Simulation summary

r2SCAN shifted to the HSE06 gap gives K4BiNp3O12 (space group C2/m) a principal refractive index at 589 nm (axis inclined 3° to c) of 2.21, a real part of the refractive index for E ∥ b at 589 nm of 2.27 and a refractive index at 589 nm for light polarized almost perpendicular to the bc plane of 2.28. r2SCAN+rVV10 shifted to the HSE06 gap gives C9H7FN2O (space group P212121) a na(589 nm) of 1.61, a real part of the refractive index for E ∥ b at 589 nm of 2.12 and a refractive index nc at 589 nm of 1.89. r2SCAN+rVV10 shifted to the HSE06 gap predicts that C13H9BrOS (space group P21) has a principal refractive index at 589 nm (31° from a) of 2.03, a principal refractive index at 589 nm (axis inclined 35° to c) of 2.12 and a real part of the refractive index for E ∥ b at 589 nm of 2.13. r2SCAN shifted to the HSE06 gap predicts that BiCrO4Cl (space group C2/m) has a real part of the refractive index for E ∥ b at 589 nm of 2.28, a principal refractive index at 589 nm (axis inclined 3° to c) of 2.45 and a refractive index at 589 nm for light polarized almost perpendicular to the bc plane of 2.48. r2SCAN+U shifted to the HSE06 gap predicts that β-lithium vanadyl arsenate has a na(589 nm) of 2.05, a real part of the refractive index for E ∥ b at 589 nm of 1.87 and a refractive index nc at 589 nm of 1.85. r2SCAN shifted to the HSE06 gap predicts that SrCaCuO3 (space group Imm2) has a na(589 nm) of 1.88, a real part of the refractive index for E ∥ b at 589 nm of 2.76 and a refractive index nc at 589 nm of 2.03. r2SCAN+rVV10 shifted to the HSE06 gap gives C28H46Ni (space group P-1) a principal refractive index at 589 nm (35° from a) of 1.68, a principal refractive index at 589 nm (axis inclined 44° to c) of 1.69 and a principal refractive index at 589 nm (axis inclined 48° to c) of 1.71. r2SCAN shifted to the HSE06 gap + SOC gives Li2(OH)At (space group Pnma) a na(589 nm) of 1.83, a real part of the refractive index for E ∥ b at 589 nm of 1.83 and a refractive index nc at 589 nm of 1.89.